| Crystal | Space group | Method | Magnetization M [Bohr magnetons per atom] |
|---|---|---|---|
| Pd4Y5 | C2/c | r²SCAN | 0.00 |
| CoHf3N | Cmcm | r2SCAN+rVV10 | 0.14 |
| CsPd6S3 | Cmmm | r²SCAN | 0.00 |
| CuAlF5 | Pmmm | r²SCAN | 0.00 |